Calculated properties

compound, system, functional, remark, result, experimental value
amorphous Hf0.9Mg0.1O1.9 on top of SiGe3, -, dielectric-dependent PBE0, a learned potential made the glass; this method failed its lab check, calculated dielectric film band gap (Eg) 5.992 eV, -
α-Al(111)/orthorhombic MgSiN2(100), -, r2SCAN+rVV10 with HSE06 band edges, this method failed a lab check: a barrier's change between two metals on one substrate, n-type Schottky barrier 2.69 eV; p-type Schottky barrier 2.89 eV, -
"crystalline RhRu on an amorphous Al2O3 substrate, interfacial oxygen 4.5 nm⁻²", -, r2SCAN, a learned potential made the glass, work function of the metal surface exposed by separating the interface 5.878 eV; unrelaxed work of separation 1.697 J/m2, -
crystalline AlMo on amorphous HfO2 with 7 O/nm² between them, -, r2SCAN with HSE06 band edges, a learned potential made the glass; doubtful, p-type Schottky barrier 4.041 eV, -
tetragonal Si3Ge(110) [diamond structure (100)] covered by orthorhombic Sb2Se3(100), -, r2SCAN+rVV10 with HSE06 band edges, -, valence band lineup (film measured from the substrate) -0.39 eV; conduction band lineup (film measured from the substrate) 0.13 eV, -
P21/c MoO2(010) on Pm-3m NbIr3(111), -, r2SCAN+rVV10, -, work per unit area to separate the interface into two free surfaces 2.94 J/m2; shortest nearest-neighbor distance across the interface 1.94 Å; contact potential Vc 0.82 eV, -
interstitial copper at a graded SiO2/Si(110) interface, 1.59×10¹⁴ atoms/cm², HSE06, another sort of site lies lower; a nearly equal site gives another shift; an idealized interface; this method failed its lab check, segregation energy relative to bulk silicon -0.02 eV, -
monoclinic TaAs2(10-1) covered by hexagonal Ti(0001), -, r2SCAN+rVV10, -, work per unit area to separate the interface into two free surfaces 3.86 J/m2; shortest nearest-neighbor distance across the interface 2.46 Å; contact potential Vc -0.35 eV, -
junction between GaSb and Cd0.4375Mg0.5625Se (substrate: GaSb(110)), -, HSE06 + spin-orbit coupling, -, valence band lineup (first layer measured from the second layer) 1.989 eV; calculated bandgap of the first layer 0.593 eV; calculated bandgap of the second layer 2.331 eV, -
tetragonal BaTiO3(100) covered by orthorhombic CuSe2(101), -, r2SCAN+rVV10, this method failed a lab check: work of separation, work per unit area to separate the interface into two free surfaces 0.53 J/m2, -
WSi2N4 on CdPSe3, -, r2SCAN+rVV10 with HSE06 band edges, -, conduction band lineup (top layer measured from the bottom layer) 0.879 eV, -
TiSb contact on Si(001), -, r2SCAN, -, interface energy 0.75 J/m2, -
C-type Dy2O3(110) covered by orthorhombic YAlO3(001), -, r2SCAN+rVV10 with HSE06 band edges, 4f levels left out, valence band lineup (film measured from the substrate) -0.24 eV; conduction band lineup (film measured from the substrate) 1.62 eV, -
GaP0.1875Sb0.8125/AlAs0.375Sb0.625 on InP(110), -, HSE06 + spin-orbit coupling, -, conduction band lineup (second layer measured from the first layer) -0.037 eV; valence band lineup (first layer measured from the second layer) 0.549 eV; calculated bandgap of the first layer 0.768 eV; calculated bandgap of the second layer 1.280 eV, -
"crystalline Hf on an amorphous ZrO2 substrate, interfacial oxygen 2 nm⁻²", -, r2SCAN, a learned potential made the glass; this method failed its lab check, effective work function (EWF) 3.498 eV, -
post-perovskite CaPtO3(010) covered by tetragonal LaCuOSe(100), -, r2SCAN+rVV10 with HSE06 band edges, -, valence band lineup (film measured from the substrate) 1.69 eV; conduction band lineup (film measured from the substrate) 1.20 eV, -
Al substituting for Si at the TiSi(001)/Si(111) interface, 0.49×10¹⁴ atoms/cm², r2SCAN, a nearly equal site gives another shift; the contact is strongly strained; an idealized interface; this method failed its lab check, segregation energy relative to bulk silicon -0.86 eV; dopant energy at the interface relative to that in bulk TiSi -0.63 eV, -
junction between GaN and AlN (substrate: Al0.9375Ga0.0625N(0001)), -, HSE06 + spin-orbit coupling, this method failed a lab check: barrier for holes, valence band lineup (first layer measured from the second layer) 0.867 eV, "the interface of AlN with GaN: valence band offset 0.67 eV (GaN's edge is the higher, approximately corrected for piezoelectric fields, XPS)"
P6/mmm YCo5(0001) on Im-3m Na(100), -, r2SCAN+rVV10, -, work per unit area to separate the interface into two free surfaces 1.45 J/m2; shortest nearest-neighbor distance across the interface 2.82 Å; contact potential Vc 1.88 eV, -
cubic CoO(100) covered by B1 MgO(100), -, r2SCAN+rVV10, -, work per unit area to separate the interface into two free surfaces 2.48 J/m2; shortest nearest-neighbor distance across the interface 2.07 Å; interface dipole -0.85 eV, -
YRh2 contact on 6H-SiC(0001), -, r2SCAN with HSE06 band edges, this method failed its lab check, n-type Schottky barrier 1.23 eV; p-type Schottky barrier 1.68 eV, -
orthorhombic perovskite LaCrO3(001) covered by cubic InAs(110), -, r2SCAN+rVV10, -, work per unit area to separate the interface into two free surfaces 0.97 J/m2; shortest nearest-neighbor distance across the interface 2.15 Å; interface dipole 0.51 eV, -
"crystalline NbTc on an amorphous ZrO2 substrate, interfacial oxygen 2 nm⁻²", -, r2SCAN, a learned potential made the glass; this method failed its lab check, effective work function (EWF) 3.982 eV, -
tetragonal SrWO4(001) covered by cubic Cu3Au(100), -, r2SCAN+rVV10, this method failed a lab check: work of separation, work per unit area to separate the interface into two free surfaces 0.78 J/m2, -
P-3m1 Co2AlSi2(11-20) on P42/mnm MgF2(110), -, r2SCAN+rVV10 with HSE06 band edges, this method failed a lab check: a barrier's change between two metals on one substrate, n-type Schottky barrier 2.57 eV; p-type Schottky barrier 7.06 eV, -
"I-42d MgGeAs2(100) on Fd-3m Ge(100), fit 2", -, HSE06, this method missed its lab check, valence band lineup (film measured from the substrate) -0.36 eV; conduction band lineup (film measured from the substrate) 0.46 eV, -
IrSn contact on ZnO(0001), -, r2SCAN with HSE06 band edges, this method failed its lab check, n-type Schottky barrier 0.17 eV; p-type Schottky barrier 2.32 eV, -
Sb substituting for Si at the Ti5Si3(0001)/Si(111) interface, 0.65×10¹⁴ atoms/cm², r2SCAN, the contact is strongly strained; the reference site may not be converged; an idealized interface; this method failed its lab check, segregation energy relative to bulk silicon -0.92 eV; dopant energy at the interface relative to that in bulk Ti5Si3 -0.44 eV, -
junction between β-Al1.25Ga0.75O3 and β-Ga2O3 (substrate: β-Al0.75Ga1.25O3(−201)), -, a dielectric-dependent hybrid + spin-orbit coupling, this method failed a lab check: barrier for holes, valence band lineup (first layer measured from the second layer) -0.287 eV, -
2D heterostructure PbI2/SnS, -, r2SCAN+rVV10 with HSE06 band edges, this method failed a lab check: barrier for holes, valence band lineup (bottom layer measured from the top layer) 1.714 eV, -
Cmc21 Bi2GeO5(110) on Pnma LaAsTe(100), -, r2SCAN+rVV10 with HSE06 band edges, -, valence band lineup (film measured from the substrate) -2.86 eV, -
NaCl-type KH(100) covered by tetragonal Nb3B2(100), -, r2SCAN+rVV10, this method failed a lab check: work of separation, work per unit area to separate the interface into two free surfaces 1.18 J/m2, -